Computed values

Ta2WMoN4 [P3m1], O substituting for N (next to 6 Ta), 1 in 16 by DFT-r2SCAN => average DOS within approximately ±0.4 eV of the Fermi level 0.295 states/eV per atom
GaAlZn$_{2}$Ti$_{12}$ [Fm-3] by DFT-r2SCAN => average DOS within approximately ±0.4 eV of the Fermi level 1.107 states/eV per atom, energy of mixing ΔE$_{mix}$ (reference states: Ti$_{6}$ZnGa and Ti$_{6}$ZnAl, both in space group Pm-3) -0.013 meV atom⁻¹
ZnMnSc$_{6}$N$_{2}$ [R32] by MVS => average DOS within approximately ±0.4 eV of the Fermi level 0.484 states/eV per atom, spin polarisation near the Fermi level -40.26 %, maximum local spin moment 4.118 μ_B
Sn$_{3}$In$_{7}$ [P6$_{3}$mc], In-site Cd (6-fold site), 1 in 28 by DFT-PBEsol => average DOS within approximately ±0.4 eV of the Fermi level 0.511 states/eV per atom
CuCaSrGe$_{2}$Si [Fmmm] by HSEsol => average DOS within approximately ±0.4 eV of the Fermi level 0.152 states/eV per atom
hexagonal ZrO, O-site B, 1 in 18 by DFT-r2SCAN => average DOS within approximately ±0.4 eV of the Fermi level 0.194 states/eV per atom
Al$_{3}$IrTi$_{2}$ [P6$_{3}$/mmc], Ir-site Ag, 1 in 6 by DFT-PBEsol => average DOS within approximately ±0.4 eV of the Fermi level 0.941 states/eV per atom, spin polarisation near the Fermi level -0.77 %, maximum local spin moment 0.298 μ_B
Ni$_{4}$PdCo$_{2}$Mn [P-4m2] by r²SCAN-L => average DOS within approximately ±0.4 eV of the Fermi level 1.114 states/eV per atom, spin polarisation near the Fermi level -45.34 %, maximum local spin moment 3.281 μ_B
Co$_{7}$Zr$_{4}$Ge$_{6}$ [Im-3m], Zr-site Cd, 1 in 8 by DFT-PBEsol => average DOS within approximately ±0.4 eV of the Fermi level 0.503 states/eV per atom
Cu$_{3}$Rh [I4/mmm] by SG4 => average DOS within approximately ±0.4 eV of the Fermi level 0.881 states/eV per atom
Al$_{5}$IrHf [P4/mmm], neutral Ir antisite on the Al site (11-fold site), 56-atom cell by optB88-vdW => average DOS within approximately ±0.4 eV of the Fermi level 0.320 states/eV per atom
Cu$_{5}$Pd$_{6}$V [C2/m], Cu-site Ag (site 3 of 3), 1 in 15 by DFT-PBEsol => average DOS within approximately ±0.4 eV of the Fermi level 0.642 states/eV per atom